Calculated properties

strontium titanate in Amm2, orthorhombic was studied in PBEsol+U, where its energy relative to the P4mm structure equals 0.000 meV/atom.
AgIn in P4mm (started as Cmm2) was studied in SCAN (remark: doubtful: it includes the strain energy of another functional's geometry), where its energy relative to the P4mm structure equals -2.53 meV/atom.